Simulation summary

orthorhombic Se4SiSr2 (Ama2, orthorhombic) | r2SCAN | electronic contribution to the dielectric constant from r2SCAN: 5.09
CdIn2SnN4 (I-42m), (111) surface | r2SCAN | surface energy per unit area: 1.8 J/m²
Mn3Ga2O8 (C2/m) | r2SCAN+U+rVV10 | shear modulus: 71 GPa | Young's modulus: 188 GPa
orthorhombic MoPd (Pmma, orthorhombic), (1 0 0) surface | r2SCAN | surface energy per unit area: 2.3 J/m²
monoclinic Cd8Mg8OSe12Te3 (C2, monoclinic) | r2SCAN | electronic contribution to the dielectric constant from r2SCAN: 5.48
tetragonal CuNdSb2 (P4/nmm, tetragonal) | r2SCAN (remark: 4f moments left out) | magnetic moment per atom: 0.0 μB per atom
rhombohedral AlLu3O6 (R-3, rhombohedral) | G0W0 with the Bethe-Salpeter equation (from r2SCAN) (remark: estimated for the indirect exciton, with the direct one at 6.41 eV) | calculated optical bandgap at the G0W0/BSE level: 6.23 eV
orthorhombic F4Nb8O28SbTa3 (Cmmm, orthorhombic), (0 1 1) surface | r2SCAN (remark: perhaps lowered by a distortion) | surface energy per unit area: 2.0 J/m²
tetragonal GaO3Si (I41/a, tetragonal) | r2SCAN | high-frequency dielectric constant ε∞: 2.75 | frequency of the lowest-lying optic mode at the zone centre: -6 cm-1 | highest phonon frequency at Γ with the non-analytical term correction: 1181 cm-1
orthorhombic B2MoV (Amm2, orthorhombic) | r2SCAN | volume per atom: 10 Å3/atom
orthorhombic Bi2Hf (Pnnm, orthorhombic) | r2SCAN | volume per atom: 27 Å3/atom
Ca10Pb3Bi3 (P-62m) | r2SCAN+rVV10 | bulk modulus K: 35 GPa
defect chalcopyrite CdAl2Te4 (I-4), (110) surface | r2SCAN (remark: may be polar) | surface energy per unit area: 0.5 J/m²
α-manganese molybdate | r2SCAN+U+rVV10 | minimum energy separation to the next conduction band for states near the CBM: 0.01 eV | smallest principal value of the conduction-band effective mass tensor: 2.83 m0 | heaviest principal electron mass: 36.53 m0 | splitting between the spin-up and spin-down conduction band minima: 0.00 eV | energy separation to the next conduction band at the CBM: 0.13 eV | closest approach in energy of the top valence band to the next lower band around the VBM: 0.08 eV
trigonal CrO6TbTe (P-31c, trigonal) | r2SCAN+rVV10 | shear modulus: 80 GPa | Young's modulus: 208 GPa
monoclinic strontium orthosilicate | HSE06 | calculated Eg: 6.4 eV
monoclinic AgGaSSe (Cc, monoclinic), (1 1 0) surface | HSE06, as a correction to r2SCAN+rVV10 | HSE06-calculated ionization energy (IE): 6.11 eV | HSE06 electron affinity: 4.25 eV
V6ReGa (Pm-3), (201) surface | r2SCAN | surface energy per unit area: 3.0 J/m²
tetragonal CaEu2Zn (P4/mmm, tetragonal) | r2SCAN+rVV10 | shear modulus: 16 GPa | Young's modulus: 38 GPa
triclinic BeCd8Mg7Se8Te8 (P1, triclinic) | HSEsol | volume per atom: 29 Å3/atom
KGdMo2O8 (Pbcn) | r2SCAN | ρ: 4.54 g cm⁻³ | energy relative to competing phases: -38 meV atom⁻¹ | E_coh: 5.85 eV per atom
SrZrGeO5 (C2/c) | HSE06 | calculated Eg: 5.5 eV
tetragonal CoSiTb (P4/nmm, tetragonal) | r2SCAN (remark: 4f moments left out) | largest atomic magnetic moment: 0.91 μ_B | Js: 0.00 T | Fermi-level spin polarization magnitude: 0.00 % | energy gain of the FM state over the most stable alternative spin configuration: -16 meV per magnetic atom
hexagonal N2Sc3Sn (P63/mmc, hexagonal), (10-10) surface | r2SCAN+rVV10 | WF: 3.1 eV
orthorhombic AlBe2NO2 (Cmc21, orthorhombic) | HSE06 | volume per atom: 8 Å3/atom
stannite CuGaS4Zn2 | derived from HSE06, and from the study of doping limits (r2SCAN+rVV10, against HSE06's band edges) | separation of the n-type and p-type Fermi-level pinning energies: 1.42 eV
monoclinic Ga3Ni2Sr3 (C2/m, monoclinic) | RPBE | ΔE_H (RPBE): -0.46 eV
LaRuGe3 (I4mm) | r2SCAN | volume per atom: 20 Å3/atom
KNi4Sb2 (R-3m) | r2SCAN | enthalpy of formation: -0.2 eV per atom
orthorhombic Bi4NaTl (Cmcm, orthorhombic), (0 0 1) surface | r2SCAN+rVV10 | WF: 3.8 eV
monoclinic AgLa4Te3 (P2/c, monoclinic), (1 0 -1) surface | r2SCAN | WF: 2.9 eV
monoclinic AsBi3Te3 (P21/m, monoclinic) | HSE06+D3 | enthalpy of formation: -0.1 eV per atom